free-standing HfO2 slab (parent phase: tetragonal P42/nmc, orientation: (101), cation layers: 6), indexed on a 3.6 × 3.6 × 5.2 Å cell, bare, doped with 1 N for O and 1 F for O per 45 Å² cell, dopants in the outermost cation layer / PBEsol on r2SCAN+rVV10 geometries (remark: the same calculation in r2SCAN+rVV10 missed its lab check; the doped film is only metastable; the doped film is only metastable with the dopants in the middle) / segregation energy from the film's middle (negative if favorable) -0.953 eV per N